formula; space group; functional; remark; largest atom-resolved magnetic moment [μ_B]; spontaneous magnetization [T]; magnitude of the spin polarization at the Fermi level [%]; ferromagnetic stabilization energy relative to the lowest competing magnetic order [meV per magnetic atom]
CaNdNi6; Pm; r²SCAN; "4f moments left out; the magnetic order is undecided"; 0.38; 0.15; 36; 3